Computed values

crystal, system, theory, remark, "solute segregation energy, referenced to a substitutional site in bulk Cu (negative values favour segregation) [eV]"
Zr at the Σ13 (431)[-111] symmetric tilt grain boundary in fcc Cu, "substituting for Cu 3.1 Å from the boundary plane, one solute atom per 0.98 nm²", r2SCAN, this method missed its lab check, -0.78